Simulation summary

When Ti4MoSe4 (I4/m, #87) is calculated with r2SCAN meta-GGA, the volume is 18.0 Å³/atom.
We ran r2SCAN+rVV10 on BiInSe3 (Cmc2_1, #36) and found that its electrons per atom (filled shells, Se 4p) is 4.5 and its band centre from the valence band top (filled shells, Se 4p) is -2.22 eV.